Simulation summary

With G₀W₀@r2SCAN, we obtain for BiO$_6$Rb$_2$Ta (Fm$\bar{3}$m, No. 225) a complexity factor of the electrons by G0W0 of 2.9, an electron mass by G0W0, in the lightest direction of 0.27 mₑ, an electron mass by G0W0, in the heaviest direction of 0.27 mₑ, an assured complexity factor of the electrons by G0W0 of 2.9 and an assured density-of-states mass of the electrons by G0W0 of 0.56 mₑ.
With G₀W₀@r2SCAN, we obtain for GePtS (P2$_1$3, No. 198) a complexity factor of the electrons by G0W0 of 5.4, an electron mass by G0W0, in the lightest direction of 2.10 mₑ, an electron mass by G0W0, in the heaviest direction of 2.10 mₑ, an assured complexity factor of the electrons by G0W0 of 3.9 and an assured density-of-states mass of the electrons by G0W0 of 2.80 mₑ.
Calculations on O$_3$PdZn (C2/m, No. 12) with G₀W₀@r2SCAN yield a complexity factor of the electrons by G0W0 of 2.3, an electron mass by G0W0, in the lightest direction of 0.90 mₑ, an electron mass by G0W0, in the heaviest direction of 3.41 mₑ, an assured complexity factor of the electrons by G0W0 of 2.2 and an assured density-of-states mass of the electrons by G0W0 of 2.50 mₑ.